Calculated properties

Ba2ThS6 (space group P42/nmc); r2SCAN+rVV10; number of 5p electrons per barium atom in filled states: 6.0; occupied Ba 5p band centre relative to the VBM: -12.46 eV; number of 6d electrons per thorium atom in filled states: 2.4; number of 5f electrons per thorium atom in filled states: 0.7; occupied Th 5f band centre relative to the VBM: -1.54 eV; number of 3p electrons per sulfur atom in filled states: 4.7
Pd4Ca2GeSb3 (space group P-4m2); r2SCAN; mean net atomic charge of Ca from Bader analysis: 1.46 e; mean net atomic charge of Pd from Bader analysis: -0.69 e; mean net atomic charge of Ge from Bader analysis: 0.01 e; mean net atomic charge of Sb from Bader analysis: -0.06 e
RhCrNb2 (space group P4/mmm); r2SCAN; DOS at E_F: 0.75 per eV per atom
C13H11NOS (space group P21); r2SCAN+rVV10; V_zz at the O nucleus: -13.6 ×10²¹ V/m²; η of the EFG at O: 0.36; magnitude of C_Q(O): 8.42 MHz; highest-frequency O NQR line: 2.47 MHz; V_zz at the N nucleus: -5.92 ×10²¹ V/m²; η of the EFG at N: 0.34